| Crystal | Case | Theory | Remark | Result |
|---|---|---|---|---|
| amorphous 1:4:1 indium-gallium-zinc oxide | O atom (bonded to 3 Ga; 3.13 Å from the defect) at an O vacancy (charge +2; the missing O was bonded to 3 Ga; nearest metals Ga at 2.0 Å, Ga at 2.1 Å, Ga at 2.2 Å, Ga at 2.9 Å and Ga at 3.5 Å) | r2SCAN meta-GGA | such values missed their lab check; a learned potential made the glass; includes a lasting rearrangement of the glass | ¹⁷O C_Q 3.51 MHz; EFG asymmetry parameter η 0.23 |
| amorphous 3:2:1 indium-gallium-zinc oxide | O atom (bonded to 3 In and 1 Zn; 3.04 Å from the defect) at interstitial H (charge +1; as a hydroxyl; nearest metals In at 2.4 Å, In at 2.6 Å, Ga at 2.6 Å, Ga at 2.6 Å and Zn at 2.7 Å) | LAK on r²SCAN geometries | such values missed their lab check; a learned potential made the glass | ¹⁷O C_Q 1.76 MHz |
| a-InGaZnO₄ at a low density of 5.24 g/cm³ | O atom (bonded to 2 In, 1 Ga and 1 Zn; 2.97 Å from the defect) at an O vacancy holding two H (charge +2; as one H on metal and a hydroxyl; the missing O was bonded to 2 In and 2 Zn; nearest metals In at 2.0 Å, In at 2.2 Å, Zn at 2.2 Å, Zn at 2.3 Å and Ga at 3.4 Å) | HSE06 on r²SCAN geometries | such values missed their lab check; a learned potential made the glass | ¹⁷O C_Q -2.44 MHz |
| a-In-Zn-O (cation ratio In:Zn = 2:1) | O atom (bonded to 3 In and 1 Zn; 3.18 Å from the defect) at an O vacancy (charge +2; the missing O was bonded to 3 In; nearest metals In at 2.2 Å, In at 2.2 Å, In at 2.8 Å, In at 3.3 Å and In at 3.6 Å) | HSE06 on r²SCAN geometries | such values missed their lab check; a learned potential made the glass; includes a lasting rearrangement of the glass | ¹⁷O C_Q -2.07 MHz |
| amorphous 2:1:2 indium-gallium-zinc oxide | O atom (bonded to 1 In and 2 Ga; 3.67 Å from the defect) at interstitial H (charge +1; as a hydroxyl; nearest metals In at 2.5 Å, Ga at 2.7 Å, In at 2.7 Å, In at 2.9 Å and Ga at 2.9 Å) | r2SCAN meta-GGA | such values missed their lab check; a learned potential made the glass | ¹⁷O C_Q 4.44 MHz; EFG asymmetry parameter η 0.64 |
| amorphous 3:1:1 indium-gallium-zinc oxide | O atom (bonded to 3 In and 1 Ga; 3.16 Å from the defect) at an O vacancy (charge 0; the missing O was bonded to 3 In and 1 Ga; nearest metals In at 1.7 Å, Ga at 1.7 Å, In at 2.6 Å, In at 2.8 Å and In at 3.5 Å) | r2SCAN meta-GGA | such values missed their lab check; a learned potential made the glass | ¹⁷O C_Q -3.97 MHz; EFG asymmetry parameter η 0.58 |
| a-In-Ga-O (cation ratio In:Ga = 1:1) | O atom (bonded to 1 In and 2 Ga at 1.80 to 2.14 Å), defect-free, quenched sample 4 | HSE06 on r²SCAN geometries | such values missed their lab check; a learned potential made the glass | ¹⁷O C_Q 6.15 MHz |
| a-In-Ga-O (cation ratio In:Ga = 1:2) | O atom (neighbours Ga at 1.85 Å (which has 5 O), Ga at 1.93 Å (4 O), In at 2.09 Å (6 O); 3.81 Å from the defect) at interstitial H (charge -1; as H on metal; nearest metals In at 1.8 Å, Ga at 1.9 Å, Ga at 3.2 Å, In at 3.3 Å and Ga at 3.7 Å) | HSE06 on r²SCAN geometries | such values missed their lab check; a learned potential made the glass; usually not the lowest form at this charge | ¹⁷O C_Q 6.12 MHz; EFG asymmetry parameter η 0.35 |
| amorphous 4:1:1 indium-gallium-zinc oxide | O atom (bonded to 2 In, 1 Ga and 1 Zn at 1.93 to 2.26 Å), defect-free, quenched sample 3 | r²SCAN with semicore states | such values missed their lab check; a learned potential made the glass | ¹⁷O C_Q 3.04 MHz |
| amorphous Ga2O3 | O atom (bonded to 3 Ga at 1.82 to 1.93 Å), defect-free, quenched sample 4 | r2SCAN meta-GGA | such values missed their lab check; a learned potential made the glass | ¹⁷O C_Q 3.89 MHz; EFG asymmetry parameter η 0.48 |
| amorphous 3:1:2 indium-gallium-zinc oxide | O atom (bonded to 1 In, 1 Ga and 1 Zn; 3.26 Å from the defect) at an O vacancy (charge 0; the missing O was bonded to 4 In; nearest metals In at 1.7 Å, In at 2.1 Å, In at 2.2 Å, In at 2.4 Å and Ga at 3.4 Å) | HSE06 on r²SCAN geometries | such values missed their lab check; a learned potential made the glass; includes a lasting rearrangement of the glass; the sign means little, as η is near 1 | ¹⁷O C_Q 2.77 MHz |
| a-In-Ga-O (cation ratio In:Ga = 1:5) | O atom (bonded to 1 In and 2 Ga; 2.96 Å from the defect) at an O vacancy holding two H (charge +2; as one H on metal and a hydroxyl; the missing O was bonded to 1 In and 3 Ga; nearest metals Ga at 1.9 Å, Ga at 2.2 Å, Ga at 2.3 Å, In at 2.5 Å and Ga at 3.6 Å) | LAK on r²SCAN geometries | such values missed their lab check; a learned potential made the glass | ¹⁷O C_Q 5.01 MHz |